DFT results

According to HISS, an N dangling bond (backed by two Si) with added H near the interface of SiO2 on Si3N4 (model 2) (1.6 Å into the amorphous Si3N4 from interface 2) (remark: one site in one model; a metastable level in HSE06; the glass itself may hold the carrier; a lower structure may be missing; the carrier is trapped on other atoms nearby; the same calculation in HSE06 missed its lab check) has an ε(+1/0) − E_VBM, a-Si3N4 of 0.24 eV.

At the PBEsol on rescaled r2SCAN geometries level, one additional N atom incorporated in an amorphous TaC matrix (in one cell, at the most stable site, with nearby atoms Ta 1.92, Ta 2.05, Ta 2.06 Å away, without zero-point energy) (remark: not checked against measurements; a site's energy may be too low, if the glass itself settled; a most stable site has a host atom moved to another place, and a lower one may have been missed; a learned potential made the glass) shows an energy change per atom on dissolving from N2 gas into the most stable site of -2.05 eV.

According to HSE06 + one-dimensional multiphonon theory, the V_Ga–C_As complex in zinc-blende gallium arsenide (net spin 1 μB at charge -1 and 2 μB at charge -2, in a metastable form at charge -1) (remark: may be a broken-symmetry spin state; the pair isn't bound at some charges; from an extrapolated curve; near or past the s-wave limit, so it only shows fast capture; such values missed their lab check badly, and real capture can be far faster) has a direct multiphonon hole capture cross-section at 300 K, charge state -2 of 1.5e-13 cm², a direct multiphonon hole capture cross-section at 150 K, charge state -2 of 5.8e-14 cm², a direct multiphonon hole capture cross-section at 450 K, charge state -2 of 2e-13 cm², a hole capture coefficient C_p at 300 K by direct multiphonon capture, initial charge state -2 of 2.3e-06 cm³/s and a thermal activation energy of σ_p near 300 K, hole capture by the defect in charge state -2 of 0.03 eV.

At the harmonic transition-state theory on r2SCAN+rVV10//rev-vdW-DF2 level, the cleavage of SiHCl3* into SiCl3* and H* on the (100) face of Co/Si-terminated CoSi predosed with 1.3 iPr-amd per square nanometre (1.56 nm² cell, iPr-amd: N,N'-diisopropylacetamidinate) (remark: the same calculation in rev-vdW-DF2 missed its lab check on clean surfaces' barriers; any barrier to entering the layer is left out; the slab's lower magnetic state isn't used; may be too fast, as any rise to the separated fragments isn't counted) shows a log10 of the reactive sticking coefficient at 300 °C, neglecting site blocking by the layer of -2.5.

At the DFT-r2SCAN level, B trapped at a vacancy of N in tetragonal TiAlN2 (I41/amd) (B next to 3 Ti and 3 Al) shows a B vibrational energy ħω (lowest of three modes, frozen host lattice) of 90 meV, a B LVM energy (middle of 3 modes, fixed host) of 93 meV and a vibrational quantum hν of B in a rigid host (stiffest of three modes) of 97 meV.

At the PBE0-D3(BJ) on r2SCAN+rVV10 geometries level, the reaction Al-O + H2O → Al-OH + H-O of one molecule with one Al-O bond in amorphous phase of LaAlO3 (at one 1.73 Å bond picked as typical, with the attacked Al bonded to 4 O, and the leaving O to 2 Al and 2 La at angles of 84°, 118° and 131° to the bond) (remark: the same calculation in r2SCAN+rVV10 missed its lab check on reaction energies; a learned potential made the glass; other bonds change too; the search is unsure in glasses with a metal; the attacked bond doesn't fully break) shows an energy of reaction from the separated gas molecule and glass, negative when energetically favored of 0.91 eV.

According to r2SCAN-D4//rev-vdW-DF2, solid Lu(C9H15O2)3(phen) (C9H15O2 has SMILES CC(C)C(=O)C=C([O-])C(C)C) (molecular crystal, space group P21/c, 4 formula units per primitive cell, hypothetical packing copied from the Dy analogue) (remark: the same calculation in rev-vdW-DF2 missed its lab check on differences between like compounds) has a ΔE_sub (static, no vibrations) of 176.4 kJ mol⁻¹, a ΔH_subl at 298 K (est., static energy less 2RT) of 171.4 kJ mol⁻¹ and a D4 contribution to ΔE_sub (static) of 130.0 kJ mol⁻¹.

According to DFT-r2SCAN, zinc blende Al0.67Sc0.33N with Zn on 4.17% of the cation sites and Hf on 4.17% of the cation sites (stress-free, one quasi-random Al28Sc16Hf2Zn2N48 cell) (remark: not checked against measurements) has an E − E_wz of 113.5 meV per formula unit.

According to r2SCAN on r2SCAN+rVV10 geometries, a C atom (in a molecule with no bond to the surface; bonded to 2 H, C and S) of intact adsorbed HexSH on silicon (100) surface (2×1) whose dimers each carry one hydrogen atom and one OH group, with all the groups on the same side of the row (coverage 0.85 per nm²) (remark: the surface is metastable, as it has a lower form) has a ground-state QTAIM charge of C of -0.07 e, a final-state Bader charge of C, including the core-hole charge of -1.05 e and a screening electrons gained by the adsorbate with the core hole (Bader count, which overstates charge transfer) of 0.08.

According to HSE06 on r2SCAN geometries, a Zn atom (neighbours O at 1.96, 2.03, 2.03 and 2.09 Å; nearest metal Zn at 2.71 Å; 3.99 Å from the defect) at an O vacancy (charge +2; the missing O was bonded to 1 In and 2 Ga; nearest metals In at 2.0 Å, Ga at 2.3 Å, Ga at 2.5 Å, Ga at 3.5 Å and Ga at 3.7 Å) in In-Ga-Zn oxide (amorphous, 2:3:1 metal atomic ratio) (remark: such values missed their lab check; a learned potential made the glass; includes a lasting rearrangement of the glass) has a C_Q (e²qQ/h) of ⁶⁷Zn of -18.1 MHz and an asymmetry parameter of the nuclear quadrupole interaction of 0.56.

At the HSE06 on r2SCAN geometries level, an O atom (bonded to 3 In and 1 Ga; to 2 In and 2 Ga without the defect; 2.82 Å from the defect) at interstitial H (charge -1; as a hydroxyl; nearest metals Ga at 2.3 Å, In at 2.6 Å, In at 2.8 Å, Ga at 3.0 Å and In at 3.3 Å) in a-In-Ga-O (cation ratio In:Ga = 3:1) (remark: such values missed their lab check; a learned potential made the glass; the structure isn't a minimum in HSE06; it may ionize in a larger cell; metals trap two of the electrons, and in HSE06 such forms are almost never as stable as charge +1; includes a lasting rearrangement of the glass) shows a ¹⁷O NMR quadrupolar coupling parameter C_Q of -3.61 MHz.

According to r2SCAN on r2SCAN+rVV10 geometries, a surface O atom (bonded to 4 Zn; 1.6 Å below the adsorbate-free surface's top heavy atom) beside intact adsorbed aniline on fluorinated wurtzite ZnO(10-10) with 11.9 F per nm² (coverage 0.75 per nm²) (remark: the surface is metastable, as it has a lower form; a bond of the surface opens) has a ground-state QTAIM charge of O of -1.24 e and a final-state Bader charge of O, including the core-hole charge of -0.78 e.

According to DFT-HSE06, the Zr_Y–Hf_Y complex in bixbyite yttria (charge +1, spin 1/2, on the Y site with 6 O at a mean 2.28 Å and the Y site with 6 O at a mean 2.28 Å, about C1 symmetry, nucleus: O with 1 Hf at 2.09 Å, 1 Zr at 2.21 Å and 2 Y at 2.37 to 2.44 Å, 2.21 Å from the atom with the most spin) has a ¹⁷O A_iso of -13.2 MHz, an axial component of the ¹⁷O hyperfine tensor, (A∥ − A_iso)/2 of -4.08 MHz, a ¹⁷O quadrupolar coupling constant C_Q of 0.85 MHz, a nuclear quadrupole coupling asymmetry η of 0.75, an atomic spin population (Voronoi partitioning) of 0.074 electrons and a s-orbital spin population in the atom's PAW sphere of 0.001 electrons.

At the RPBE level, a Si dangling bond (backed by three Si, a centre of the Pb family) near the interface of SiO2 on Si(001) (model 2) (1.2 Å into the Si from interface 2, total charge 0, reaction: Si-H + NH3 → Si-NH2 + H2) (remark: one path at one site in one model; the bonds that change differ from those named; the products have a lower arrangement; not checked against measurements) shows an activation energy of the reverse reaction of 0.56 eV and a total-energy change from initial to final state of 1.28 eV.

At the PBE0-D3(BJ)/SMD//B3LYP-D4 level, the cleavage of the Al–N bond by aqueous F⁻ in the AlCl2(H2O)-NHAl(OH)2(H2O) cluster model of AlN (3 further explicit waters, etchant at 1 mol/L, a path on which the metal first binds the new group) (remark: this method missed its lab check; the change with temperature is unreliable; the metal has fewer neighbors than in many solids, so may react far more easily than its film; the metal may hold too few waters; ωB97M-V's barriers on metals are below measured ones; forms with a further bridge, which can be much lower, were left out) shows a log10 of the per-bond transition state theory rate in s⁻¹ at 80 °C in 1 M etchant of 5.6.

At the DFT-PBEsol level, the band of the bend of OH bonded to Hf and Si (one mode per cell) at the reacting site before the step O-HfI3* + H2O → O-HfI2(OH)* + HI (earlier: HfI4 binds at O-H and loses I as HI) on α-cristobalite SiO2(101) with 4.9 single silanols per nm² (1.6 nm² cell) (remark: not checked against measurements; rough, from few k-points) shows an IR band intensity per simulation cell (sum over both field directions parallel to the surface) of 120 km/mol.

At the RPBE ΔSCF on r2SCAN+rVV10 geometries level, a C atom (in C2H6N; bonded to 3 H and N; C-N 1.45 Å) of the adsorbed product of the step Hf(NMe2)3* → Hf(NMe2)2* + NMe2* (earlier: Hf(NMe2)4 dissociates at its bond to NMe2) on clean TiN(100) surface (coverage 0.86 per nm²) (remark: its lab check passed, but had no case like this; the program warned about the relaxation's electronic state; the product may have lower forms; the hole is probably overscreened in this small cell) shows a C 1s binding energy (referenced to the Fermi level, calibrated to one measured line) of 285.27 eV.

At the PBEsol on HSE06 geometries level, the Mg_Si–C_Si complex in 4H-silicon carbide (P63mc) (4H polytype, charge +1, spin 3/2, on the hexagonal site of Si and the quasi-cubic site of Si, about Cs symmetry, nucleus: C with 3 C at 1.42 to 1.55 Å, part of the defect, 2.71 Å from the atom with the most spin) shows a ¹³C Fermi contact term a of 3.20 MHz, a ¹³C anisotropic hyperfine parameter b (A∥ = a + 2b) of -0.30 MHz and an atomic spin population (Voronoi partitioning) of 0.001 electrons.

At the DFT-HSE06 level, W_Al in w-aluminum nitride (charge -1, spin 2, about Cs symmetry, nucleus: N with 3 Al at 1.83 to 1.86 Å and 1 W at 2.16 Å, 2.16 Å from the atom with the most spin, mean of 2 alike) (remark: sensitive to the k-mesh) shows a nitrogen-14 hyperfine interaction tensor eigenvalue closest to zero of 2.11 MHz, a ¹⁴N principal hyperfine coupling constant (middle by magnitude) of 3.08 MHz, a principal ¹⁴N hyperfine coupling constant of largest magnitude of 3.78 MHz and a core spin-polarisation contribution to the ¹⁴N Fermi contact term of -1.03 MHz.

According to PBEsol ΔSCF on r2SCAN+rVV10 geometries, an N atom (in NH2; bonded to 2 H, and to 2 Co of the surface) of the adsorbed product of the step NH3 → NH2* + H* (NH3 dissociates at a bond to H) on adsorbate-free Co(0001) (coverage 1.19 per nm²) (remark: not checked against measurements; the product may have lower forms) has a work-function-corrected N 1s binding energy shift vs. N with 3 bonded H neighbours in NH3 vapour (Φ of the adsorbate-free surface added) of -2.60 eV.

At the r2SCAN+rVV10//rev-vdW-DF2 level, the reaction SiH3N(CH3)2* → SiH2N(CH3)2* + H* on Si-terminated PtSi(011) (axes b < a < c) precovered with 3.8 PF3 per nm² (1.58 nm² cell) (remark: the same calculation in rev-vdW-DF2 missed its lab check on clean surfaces' barriers; counts from the reactant's rearranged layer; any barrier to entering the layer is left out) shows a transition-state energy referenced to the vapor-phase reactant of -0.84 eV.

At the HISS level, Pd_Ti in rutile titanium dioxide (net spin 1 μB at charge +1 and 0 μB at charge 0) (remark: the same atoms are lower as another defect; depends on the cell's size; the host itself traps this carrier about as well; this method missed its lab check) shows an ε(+1/0) − E_v of 0.79 eV and an E_c − ε(+1/0) of 3.37 eV.

At the DFT-HSE06 level, W_i in rutile magnesium fluoride (P42/mnm) (with the pure elements as reservoirs) (remark: a lower state may be missing; a hybrid suits this metal reservoir poorly; not checked against measurements) shows a formation energy at the VBM for charge state 0 of 12.55 eV, a formation energy at the VBM for charge state -1 of 20.73 eV and a formation energy at the VBM for charge state -2 of 30.08 eV.

At the ωB97X-D3(BJ) level, gaseous SnClF shows a molecular dipole moment of 3.55 D.